DFT results

- FeAlGe in P4/nmm, #129: r²SCAN formation energy per atom -0.07 eV/atom
- (010)-oriented Mg2MnGaN4 surface in Pmn21, #31, d_slab = 11.4 Å: GGA-PBEsol work function φ 3.17 eV